With DFT (r2SCAN), we obtain for molybdenum a rms displacement along one axis at 0 K (Mo) of 0.031 Å.
With DFT (r2SCAN), we obtain for L10 iron platinum a rms displacement along one axis at 0 K (Fe) of 0.043 Å and a rms displacement along one axis at 0 K (Pt) of 0.029 Å.